Calculated properties

Ga3Mn5 (Cmmm, no. 65) by r²SCAN -> bulk elastic modulus 79 GPa
In4Zr3Li (P4/mmm, no. 123) by r²SCAN+rVV10 -> bulk elastic modulus 85 GPa
AlZnAsSe (R3m, no. 160) by r²SCAN -> bulk elastic modulus 70 GPa
Ti3Zr2Si4 (P21/c, no. 14) by r²SCAN -> bulk elastic modulus 152 GPa
Ca2YNbO6 (P21/c) by r²SCAN -> bulk elastic modulus 151 GPa
AlCu5Pt4 (P-1, no. 2) by r²SCAN -> bulk elastic modulus 203 GPa
antiperovskite Mn3SnN (Pm-3m) by r²SCAN -> bulk elastic modulus 90 GPa
TlPt2S3 (P-3m1) by r²SCAN -> bulk elastic modulus 35 GPa
Al3TiC3 (P63/mmc, no. 194) by r²SCAN -> bulk elastic modulus 193 GPa
Al4La3Si6 (P-3m1, no. 164) by r²SCAN -> bulk elastic modulus 78 GPa
SnGa5La3O14 (P321, no. 150) by r²SCAN -> bulk elastic modulus 138 GPa
AlZn2AgSe4 (I-4, no. 82) by r²SCAN+rVV10 -> bulk elastic modulus 66 GPa
MgLi2H4 (Pbam, no. 55) by r²SCAN+rVV10 -> bulk elastic modulus 37 GPa
W3TiP4 (Pm, no. 6) by GGA-PBEsol -> bulk elastic modulus 202 GPa
CdLa2N (Cmcm, no. 63) by r²SCAN -> bulk elastic modulus 63 GPa
OsLu3 (Pnma, no. 62) by r²SCAN -> bulk elastic modulus 78 GPa